Calculated properties

Calculations on a rhombohedral CaPdF6(11-20)/tetragonal SnF4(001) stack with r²SCAN+rVV10 yield a work of separation of 0.448 J/m², a shortest distance across of 2.13 Å and an interface dipole of -1.30 eV.
Calculations on Al2O3 with a FeIr overlayer with r2SCAN meta-GGA (remark: a learned potential made the glass) yield a work function of the parted electrode of 4.66 eV and a unrelaxed work of separation of 1.67 J/m².